Simulation summary

Al6N5 [#156] was studied in r2SCAN, where its magnetic moment equals 0.00 μ_B/atom.
Within HSE06, TiGe7O16 [#69] is found to have a magnetic moment of 0.00 μ_B/atom.